First-principles data

Formula & Symmetry & Functional & E_f [eV per atom] \\
\hline
beta-HfNBr & - & r2SCAN+D4 & -1.9 \\
K2BaMo2O8 & R-3m & r2SCAN+rVV10 & -2.5 \\